Computed values

cluster of 3 ruthenium atoms on the (101) face of α-cristobalite SiO₂ bearing 4.9 NH₂ groups per square nanometer, lowest form found, unreacted with the surface; PBEsol (remark: the same calculation in r2SCAN+rVV10 missed its lab check; may include a change of the surface itself; an atom lies within the surface; includes the cost of raising sunken adatoms to the surface; rests on an intact structure that is metastable against reacting with the surface; the surface is metastable, as it has a lower form); average adatom–adatom binding energy per atom of the cluster, isolated-adatom reference (positive = attractive) 0.80 eV; single-atom removal energy, referenced to an isolated adatom on the surface 1.63 eV
3-atom Cu nanocluster on the CH₃-capped Si(111) surface, one CH₃ per top Si atom, lowest form found, unreacted with the surface; r2SCAN+rVV10 (remark: this method missed its lab check; an atom lies within the surface; may include a change of the surface itself; the lowest form lies wholly beneath the top layer; a much lower form may have been missed; rests on an intact structure that is metastable against reacting with the surface; the flat form may be barely stable, or a saddle; the flat form isn't level); average adatom–adatom binding energy per atom of the cluster, isolated-adatom reference (positive = attractive) 0.10 eV; single-atom removal energy, referenced to an isolated adatom on the surface 0.24 eV
a 6-atom Mg cluster on bare β-Si3N4(0001), lowest form found, unreacted with the surface; r2SCAN+rVV10 (remark: this method missed its lab check; the intact adatom is only metastable; the surface is metastable, as it has a lower form; the flat form isn't level); average adatom–adatom binding energy per atom of the cluster, isolated-adatom reference (positive = attractive) -0.46 eV
a 2-atom Mg cluster on Ru(0001), with a quarter layer of O in hcp hollows (2×2), lowest form found, unreacted with the surface; PBEsol (remark: the same calculation in r2SCAN+rVV10 missed its lab check; rests on an intact structure that is metastable against reacting with the surface); average adatom–adatom binding energy per atom of the cluster, isolated-adatom reference (positive = attractive) 0.02 eV; single-atom removal energy, referenced to an isolated adatom on the surface 0.04 eV; excess energy per atom relative to the bulk metal -0.67 eV; binding energy per atom relative to free atoms (positive = bound) 2.38 eV
6-atom Fe cluster on TiN(111) capped by 1 ML O occupying the N sites of the following layer, lowest form found, unreacted with the surface; r2SCAN+rVV10 (remark: this method missed its lab check; an idealized termination); average adatom–adatom binding energy per atom of the cluster, isolated-adatom reference (positive = attractive) 0.36 eV; excess energy per atom relative to the bulk metal 1.61 eV; binding energy per atom relative to free atoms (positive = bound) 3.28 eV; E_4 + E_2 − E_N (adsorbed clusters, N the total number of atoms) 1.89 eV
6-atom indium cluster on the (111) surface of rhodium, lowest form found, unreacted with the surface; RPBE (remark: the same calculation in r2SCAN+rVV10 missed its lab check; a larger cell may hold a lower, longer shape; the program warned about an electronic state); average adatom–adatom binding energy per atom of the cluster, isolated-adatom reference (positive = attractive) 0.01 eV; single-atom removal energy, referenced to an isolated adatom on the surface -0.03 eV; binding energy per atom relative to free atoms (positive = bound) 2.88 eV; E_4 + E_2 − E_N (adsorbed clusters, N the total number of atoms) -0.02 eV; E_3 + E_3 − E_N (adsorbed clusters, N the total number of atoms) 0.02 eV
5-atom magnesium cluster on the (111) surface of silver, lowest form found, unreacted with the surface; r2SCAN+rVV10 (remark: this method missed its lab check); average adatom–adatom binding energy per atom of the cluster, isolated-adatom reference (positive = attractive) 0.19 eV; single-atom removal energy, referenced to an isolated adatom on the surface 0.36 eV; excess energy per atom relative to the bulk metal 0.10 eV; binding energy per atom relative to free atoms (positive = bound) 1.72 eV; E_3 + E_2 − E_N (adsorbed clusters, N the total number of atoms) 0.43 eV